Simulation summary

DFT-r2SCAN run on NiCoPdPt3Ge6 (#6) finished: theoretical energy band gap = 0.00 eV
DFT (LDA) run on ordered TaAs0.5P0.5 (#25), (2+2) SL finished: theoretical energy band gap = 0.00 eV